DFT-HSE06 predicts that the (100) surface of BaMgAg in P4/nmm (7.0 Å film) (remark: doubtful) has a mean density of states in a window of roughly ±0.2 eV centred on E_F of 0.702 states/eV per atom.
DFT-HSE06 gives the (100) surface of Zr2Rh2Ag in P4/mbm, no. 127 (slab thickness = 7.5 Å) (remark: doubtful) a mean density of states in a window of roughly ±0.2 eV centred on E_F of 0.698 states/eV per atom.
DFT-PBEsol gives the (100) surface of Sr2Pd2Ag in P4/mbm, no. 127 (slab thickness = 18.5 Å) a mean density of states in a window of roughly ±0.2 eV centred on E_F of 0.459 states/eV per atom.
DFT-PBEsol gives the (11-20) surface of Mn2Fe5Co in R3m, no. 160 (slab thickness = 3.6 Å) (remark: doubtful) a mean density of states in a window of roughly ±0.2 eV centred on E_F of 1.214 states/eV per atom, a spin polarisation of the electronic states near the Fermi level of -12.83 % and a highest spin magnetic moment among all atomic sites of 3.358 μB.
DFT-r2SCAN predicts that the (101) surface of MgV2Ir3 in P4/mmm (8.2 Å film) has a mean density of states in a window of roughly ±0.2 eV centred on E_F of 0.763 states/eV per atom.
DFT-HSE06 gives LaNbMnGe2 in I-4m2, no. 119 a mean density of states in a window of roughly ±0.2 eV centred on E_F of 0.290 states/eV per atom, a spin polarisation of the electronic states near the Fermi level of -37.91 % and a highest spin magnetic moment among all atomic sites of 4.025 μB.
HISS gives the (11-20) surface of Ca2LaN2 in R-3m (5.5 Å film) a mean density of states in a window of roughly ±0.2 eV centred on E_F of 0.286 states/eV per atom.
DFT-r2SCAN predicts that the (100) surface of AuGa in Pnma, no. 62 (slab thickness = 6.1 Å) has a mean density of states in a window of roughly ±0.2 eV centred on E_F of 0.338 states/eV per atom.